Calculated properties

formula, system, theory, remark, mean N-Al ICOHP for added N bonded to 3 Al [eV], ICOBI-derived mean bond order of N–Al bonds formed by added N having 3 Al in the first coordination shell
"N-covered Al(100) at a coverage of 12.6 N atoms/nm², starting from the clean surface", 1.27 nm^2 surface supercell, r²SCAN+rVV10, "a rebuilt layer, which a real surface needn't reach; from a provisional projection", -6.69, 0.81